* solid Cu(C7H11N2)(C6H12) (C7H11N2 has SMILES CC([NH-])=CC1=NCCC1, C6H12 has SMILES C=CC(C)(C)C), molecular solid, SG P212121, 4 f.u./primitive cell: r²SCAN-D4//rev-vdW-DF2 (remark: the same calculation in rev-vdW-DF2 missed its lab check on differences between like compounds) heat of sublimation at 298 K 101.7 kJ/mol